First-principles data

Cu1 O2 Sn1(100) (space group P4/nmm), 7.6 Å thick film
functional: DFT-PBE
remark: doubtful: it includes the strain energy of another functional's geometry
surface energy σ: 0.4 J/m²